DFT results

Compound; Space group; Theory; Calculated energy band gap [eV]
tetragonal AlCu2BS4; I-4, no. 82; HSE06; 3.0
MgIn2Se2S2; R-3m; r2SCAN+rVV10; 1.6
monoclinic zinc molybdenum oxide (ZnMo2O7); P21/c, no. 14; HSE06; 5.0
cubic Mn-Cu compound MnCu7; Fm-3m, no. 225; r²SCAN; 0.0
Ta4C5; I4/m; r²SCAN; 0.0
tetragonal Be13C5N2; I-4m2, no. 119; HSE06; 2.2
Ag6Be2GaSn2MoTe12; Fmm2; HSE06; 0.0
CuZn2AlS4; Pmn21; HSE06; 3.2